Computed values

1. the reaction BF* + H* → HF* + B* on Rh(100): RPBE//rev-vdW-DF2 (remark: not checked against measurements) reaction energy (each species adsorbed separately) 1.26 eV